DFT results

* Sr2Fe2CP2 (space group C2/m): revTPSS (remark: doubtful: it includes the strain energy of another functional's geometry) formation energy -0.6 eV per atom
* GeC2N4 (space group Pn-3m, No. 224): DFT (PBEsol) (remark: doubtful: the cell is unstable against strain in DFT) elastic constant C11 78.76 GPa, elastic constant C12 109.0 GPa, elastic constant C44 -40.61 GPa
* BaGe2 (space group P6/mmm), on the lattice of BaSi2: DFT (PBEsol) theoretical band gap 0.0 eV; vs experiment: unstrained BaGe2 (orthorhombic, Pnma): band gap = 1.0 eV
* BAl3P3As (space group P3m1, No. 156): MACE-MPA-0 (machine-learned potential) volume 19 Å³ per atom
* SnGeS3, sheet, +1% biaxial strain in its plane: r2SCAN meta-GGA energy relative to the unstrained cell 0.542 meV/atom, mean in-plane stress, positive in tension 0.328 N/m
* AgSnBi2Te4 (space group P2/m, No. 10): PET-MAD-S 1.6 (machine-learned potential) bulk modulus 44 GPa
* Pd2BiTe3 (space group P-3m1, No. 164): rev-vdW-DF2 density of states within about 0.4 eV of the Fermi level 0.517 states/eV per atom
* Ni2HfGe2 (space group I4/mmm, No. 139): r2SCAN meta-GGA density 10.17 g/cm³, mean distance to the nearest neighbour 2.428 Å, lattice constant a 3.807 Å, lattice constant c 9.937 Å, mean distance from the Ni site to its 4 nearest neighbours 2.299 Å
* TaPt4S7Se3 (space group P3m1, No. 156), +6.75% shear strain between [1-100] and [0001]: r²SCAN+rVV10 theoretical band gap 0.0 eV
* ordered Sr2CaSn0.5Ge0.5Te4 (space group C2/m, No. 12): PET-OMat-S (machine-learned potential) volume 35 Å³ per atom
* hcp magnesium, +2% biaxial strain in the (0001) plane: DFT-LDA (remark: doubtful: the k-mesh, or the interpolation on it, may be too coarse) energy relative to the unstrained cell 4.043 meV/atom, mean in-plane stress, positive in tension 1.585 GPa
* TiNbAl6 (space group Cmmm, No. 65): HSE06 hybrid DFT density of states within about 0.4 eV of the Fermi level 0.256 states/eV per atom